Calculated properties

formula	symmetry	system	theory	result
Ta2WMo2Si3	C2/c	neutral Mo antisite on the Si site (next to 4 Mo, 2 Si and 4 Ta), 32-atom supercell	r2SCAN+D3(BJ)+SOC	density of electronic states g(E) within roughly 0.4 eV on either side of the Fermi level 0.538 states/eV per atom
GdFe2	Fd-3m	neutral Gd vacancy, 24-atom cell	LDA+U+SOC	density of electronic states g(E) within roughly 0.4 eV on either side of the Fermi level 1.294 states/eV per atom; net μ_spin per cell 72.44 μ_B; highest spin moment of any atom 6.776 μ_B; largest magnitude of the atomic orbital moment μL 0.044 μ_B
Sc6Te3SeS2	C2/m	-	HSE06	density of electronic states g(E) within roughly 0.4 eV on either side of the Fermi level 0.342 states/eV per atom
Ta3WS6Se2	Imm2	neutral Se antisite on the S site (next to 2 Ta and 1 W), 24-atom supercell	r2SCAN+rVV10+SOC	density of electronic states g(E) within roughly 0.4 eV on either side of the Fermi level 0.458 states/eV per atom